r2SCAN ΔSCF predicts that an O atom (of a hydroxyl; neighbours Zn at 2.00 Å (which has 5 O), Zn at 2.07 Å (4 O), In at 2.16 Å (6 O); H at 0.994 Å; 0.99 Å from the defect) at interstitial H (charge +1; as a hydroxyl; nearest metals Zn at 2.3 Å, Zn at 2.4 Å, Zn at 2.5 Å, In at 2.5 Å and In at 2.7 Å) in amorphous form of InGaZnO4 (remark: a learned potential made the glass; without the cell's charged background, about 0.2 eV higher per unit of positive charge) has a core-level O 1s binding-energy shift (relative to its element's mean in the defect-free film) of 1.13 eV.